First-principles data

compound  system  method  remark  result
a-SiO₂ with an OH site density of 4.1 sites/nm²  reaction O-H* + Hf(NMe2)4 → O-Hf(NMe2)3* + HNMe2 (Hf(NMe2)4 = tetrakis(dimethylamido)hafnium) at a full inhibitor layer of benzotriazole (bound by benzotriazole + OH* → C6H4N3* + H2O; 2.1 per nm²), less one molecule per cell,, 1.45 nm² cell, gas at 10 Pa  transition-state theory on HSE06-D3(BJ)//r2SCAN+rVV10  not checked against measurements; one patch of a glass that a learned potential made; the reference layer relaxed to a lower form; the slab has a lower form; with estimated vibrations  lg(k/s⁻¹) for the reaction starting from the adsorbed state, 250 °C 9.9
a-HfO₂ with an OH site density of 6.7 sites/nm²  reaction O-[C3H9Si]* + Hf(NMe2)4 → O-Hf(NMe2)3* + [C3H9Si]NMe2 (Hf(NMe2)4 = tetrakis(dimethylamido)hafnium) at a full inhibitor layer of methoxytrimethylsilane (bound by SiMe3(OMe) + H* → SiC3H9* + CH4O; 2.5 per nm²), less one molecule per cell,, 1.19 nm² cell, gas at 10 Pa  transition-state theory on HSE06-D3(BJ)//r2SCAN+rVV10  not checked against measurements; one patch of a glass that a learned potential made; with estimated vibrations  lg(k/s⁻¹) for the reaction starting from the adsorbed state, 250 °C -8.5
amorphous Si₃N₄ with 4.3 NH₂ and 4.3 NH per 100 Å² of surface  reaction [C5HF6O2]* + HfCl4 → Cl* + [C5HF6O2]HfCl3 at a full inhibitor layer of hexafluoroacetylacetone (enol) (bound by Hhfac + NH2* → C5HO2F6* + NH3; 1.7 per nm²), less one molecule per cell,, 1.16 nm² cell, gas at 10 Pa  transition-state theory on ωB97M-V//r2SCAN+rVV10  not checked against measurements; from a constrained structure, not a true saddle; its edge-sharing tetrahedra may be unusually reactive; one patch of a glass that a learned potential made; other bonds change too; the slab has a lower form; with estimated vibrations  lg(k/s⁻¹) for the reaction starting from the adsorbed state, 250 °C -8.5
a-Al₂O₃ with an OH site density of 7.2 sites/nm²  reaction [C5H5N]* + MoO2Cl2 → [C5H5N]·MoO2Cl2 at a full inhibitor layer of pyridine (bound by pyridine → pyridine*; 0.9 per nm²), 1.11 nm² cell, gas at 10 Pa  transition-state theory on ωB97M-V//r2SCAN+rVV10  not checked against measurements; one patch of a glass that a learned potential made; the slab has a lower form; with estimated vibrations  lg(k/s⁻¹) for the reaction starting from the adsorbed state, 400 °C -0.4